r2SCAN gives Pb2STe in P4/mmm (remark: doubtful: the cell and its end members may not have kept one structure) a ΔE_mix vs. Fm-3m PbS and Fm-3m PbTe of 90.85 meV atom⁻¹.

MACE-MPA-0 (machine-learned potential) predicts that Pb4STe3 in Pm-3m (remark: doubtful: the cell and its end members may not have kept one structure) has a ΔE_mix vs. Fm-3m PbS and Fm-3m PbTe of 52.34 meV atom⁻¹.